Calculated properties

formula  symmetry  system  method  remark  m<sub>e</sub>* [m0]
InSbNb<sub>2</sub>O<sub>8</sub>  C2, monoclinic  -  vdW-DF2  -  1.01
SnO (tin(II) oxide)  Pca2<sub>1</sub>, orthorhombic  two-dimensional (2D) nanosheet, 2L  vdW-DF  -  0.71
MgBeZnTe<sub>3</sub>  P3m1, trigonal  -  r2SCAN+D3(BJ)  -  0.17
Zn3S2Te  Imm2  -  PBEsol  -  0.13
AlGa<sub>3</sub>S<sub>4</sub>F<sub>4</sub>  P3m1, trigonal  -  r2SCAN+D3(BJ)  -  0.30
MgIn<sub>2</sub>S<sub>2</sub>Te<sub>2</sub>  C2, monoclinic  -  WC  -  0.17
Cs2Cd2SnTe4  C2/m  -  r2SCAN+SOC  doubtful  0.34
LiAuH2  R-3m  -  HSE06  -  0.12
Cd<sub>6</sub>S<sub>5</sub>Se  C222, orthorhombic  -  SG4  -  0.11
Ba<sub>4</sub>AgAuO<sub>4</sub>F<sub>2</sub>  C2/m, monoclinic  -  mBJ  doubtful  1.00
KNaLiRhH6  F-43m  -  LDA  -  0.66
Cd<sub>4</sub>SeS<sub>2</sub>Te  Cm, monoclinic  -  r2SCAN  -  0.12
Na<sub>2</sub>Ta<sub>2</sub>SeS<sub>3</sub>  P3m1, trigonal  -  PBEsol  -  0.48
SnTaNbO<sub>6</sub>  Cm, monoclinic  -  PBEsol  -  0.97
Fr5Br2I3  C2/m  -  r2SCAN  -  0.34
HfTeSe<sub>4</sub>  P2/m, monoclinic  two-dimensional (2D) nanosheet, 2L  HSE06+D3(BJ)  doubtful  0.18
ZrSnSe<sub>4</sub>  Cmc2<sub>1</sub>, orthorhombic  -  GLLB-SC  doubtful  0.53
Cd<sub>2</sub>Zn<sub>3</sub>SSe<sub>4</sub>  C2, monoclinic  -  r2SCAN  -  0.12
Ac<sub>4</sub>Cd<sub>4</sub>As<sub>3</sub>PO<sub>4</sub>  I4mm, tetragonal  -  r2SCAN  -  0.18
KRb2Tl3I6  C2/m  -  PBEsol  doubtful: it relaxed to a cell whose proportions differ from the given one's by over 8%  0.39
AlCl3  R-3  sheet, 4 layers  optB88-vdW  -  1.41
In<sub>5</sub>GaTeSe<sub>5</sub>  Cm, monoclinic  -  r2SCAN+D3(BJ)  -  0.12
Ge<sub>5</sub>S<sub>2</sub>Se<sub>2</sub>Te  R3m, rhombohedral  -  HSE12+SOC  -  0.23
Rb<sub>2</sub>PdSSe  Cmc2<sub>1</sub>, orthorhombic  -  MS-PBEl  -  0.79
AlGaSe<sub>3</sub>  Cc, monoclinic  -  PBEsol  doubtful  0.23
GeAs2  Pbam  -  LDA  -  0.13
ZnBi<sub>2</sub>F<sub>8</sub>  C2/m, monoclinic  -  HLE16  -  1.43
Sn3ZnO4  Amm2  -  r2SCAN+D3(BJ)  -  0.48
ZnAlPS  R3m, rhombohedral  -  mTASK  -  0.37
CsTaSBr<sub>4</sub>  C2, monoclinic  -  HSE06  -  1.30
Ga<sub>3</sub>PAsSb  Cmc2<sub>1</sub>, orthorhombic  -  r2SCAN+SOC  -  0.10
In<sub>5</sub>P<sub>2</sub>As<sub>3</sub>  C2, monoclinic  -  r2SCAN  -  0.03